First-principles data

HfZrO4 in Pc, Y on Hf's site next to interstitial H, polar orthorhombic phase, Hf and Zr in alternate (001) planes, charge -1, spin 1/2, about C1 symmetry, nucleus: Zr with 7 O at 2.03 to 2.30 Å, 3.55 Å from the atom with the most spin; DD-PBE0 on HSE06 geometries (remark: hardly checked against measurements for such a metal; this charge is never the stable one; much of the isotropic part may be the PAW potential's error; the isotropic part is numerically unsure by about 3 MHz; the orbital term is left out, and may be large; the isotropic part lacks core polarization); isotropic ⁹¹Zr hyperfine coupling a -11.1 MHz
monoclinic ZrO2 in P21/c, Ga on Zr's site next to Ge on Zr's site, charge 0, spin 1/2, about C1 symmetry, nucleus: Zr with 7 O at 2.07 to 2.24 Å, 3.89 Å from the atom with the most spin; HSE06 (remark: a lower, rearranged state exists; the isotropic part is numerically unsure by about 3 MHz; the isotropic part lacks core polarization); isotropic ⁹¹Zr hyperfine coupling a 0.67 MHz